YAlO₃ (space group Pnma, no. 62) by DD-PBE0 => calculated largest Eg near the Fermi energy 8.314 eV, calculated HOMO-LUMO gap 8.314 eV
MgScPt (space group Pnma, no. 62), (0 0 1) slab, 8.3 Å film by DFT-r2SCAN => DOS near EF (about ±0.2 eV) 0.621 states/eV per atom
MnVSb₂O₈ (space group Cmmm, no. 65) by DFT-r2SCAN => DOS near EF (about ±0.4 eV) 0.241 states/eV per atom, DOS spin polarization near EF 99.08 %, maximum local spin moment 3.844 μB
LuAlC (space group P21/m) by SG4 => V/N 15 Å^3/atom
ZrTi2SiO8 (space group Cmmm), neutral O vacancy (next to 1 Si and 2 Ti), 48-atom cell by DFT-PBEsol => total magnetization of the cell 0.000 μB, maximum local spin moment 0.325 μB
Pt₅NiGeSi₂ (space group I4̄m2, no. 119), (1 0 0) slab, 7.8 Å film by DFT-r2SCAN => workfunction 5.0 eV
YPtAg, (010) film, about 14 Å thick (on the ordered crystal's own axes), with Lu for the outermost Y by PBEsol+U => DOS near EF (about ±0.2 eV) 0.421 states/eV per atom
Rb₂AgCrCl₆ (space group Fm3̄m, no. 225), neutral V_Ag center, 40-atom cell by DFT-r2SCAN => mean outward displacement of first-shell atoms from the defect site 0.051 Å, maximum host-atom displacement 0.290 Å
FeInGaO₄ (space group Imma, no. 74), neutral V_Ga center, 28-atom cell, from the pure elements by DFT-r2SCAN (remark: doubtful) => formation energy E_f 2.8 eV
Fe₄RhNi₃ (space group Pmma, no. 51), Ir_Rh center, 1 in 4 by DFT-r2SCAN => DOS near EF (about ±0.4 eV) 0.772 states/eV per atom, DOS spin polarization near EF -60.37 %, total magnetization of the cell 58.84 μB, maximum local spin moment 3.123 μB
Ti4GaN2 (space group Cmcm), Cd substituting for Ga, 1 in 6 by optB88-vdW => DOS near EF (about ±0.4 eV) 0.482 states/eV per atom
Ni₂CuAl₄ (space group R3̄m, no. 166), (101̄1) slab, 10.4 Å film by DFT-HSE06 (remark: doubtful: it includes the strain energy of another functional's geometry) => surface formation energy 1.9 J/m^2
Li₂MgGeTe₄ (space group I4̄, no. 82) by HSE12s => calculated largest Eg near the Fermi energy 1.911 eV, calculated HOMO-LUMO gap 1.911 eV
In3Al2P4As (space group Imm2) by PET-MAD-S 1.6 (machine-learned potential) (remark: without LO-TO splitting) => maximum zone-center phonon frequency (no LO-TO splitting) 428 cm⁻¹
Be₃ZnCd₂Se₃Te₃ (space group P31m, no. 157), (101̄0) slab, 6.1 Å film by DFT-HSE06 => E_vac − E_CBM 3.2 eV
RbAg₂AuSe₂ (space group C2/m, no. 12) by DFT-HSE06 => Ag–neighbour distance averaged over the 2 closest atoms 2.519 Å, Au–neighbour distance averaged over the 2 closest atoms 2.450 Å